Computed values

## 3C-CSi, Mo dopant on a Si site, charge state 0, 2 unpaired spins
HSE06 results
remark: from a small supercell, whose images affect the defect strongly
distance from Mo to C (the 4 nearest C): 2.02 Å
stretching force constant between Mo and C (the 4 nearest C): 12.2 eV/Å²